wolframite-type TaScO4, chromium dopant on a scandium site (Cr_Sc), on 1 of 4 sublattice sites by DFT-HSE06 => lattice constant a 4.747 Å, lattice parameter b 5.651 Å, lattice parameter c 5.084 Å, mean dopant-site bond length (CN = 6) 2.022 Å, relative change in volume per atom -2.173 %
Zr2PdGe2 [P4/mbm] by DFT-r2SCAN => lattice constant a 6.643 Å, lattice parameter c 4.052 Å, mass density 8.064 g cm⁻³, avg. NN distance rNN 2.602 Å, minimum interatomic distance 2.479 Å
ScGe2TaO8 [I-4m2], nitrogen dopant on an oxygen site (N_O) (site 1 of 2), on 1 of 32 sublattice sites by DFT-HSE06 => lattice constant a 6.582 Å, lattice parameter c 6.203 Å, average distance from the dopant site to its nearest neighbor 1.798 Å, relative change in volume per atom 0.526 %
LaScTl2Se4 [P2/m], Cd substituting for Tl (site 2 of 2), 1 in 8 by DFT-r2SCAN => lattice constant a 7.257 Å, lattice parameter b 4.178 Å, lattice parameter c 7.982 Å, mean dopant-site bond length (CN = 6) 3.139 Å, relative change in volume per atom -1.469 %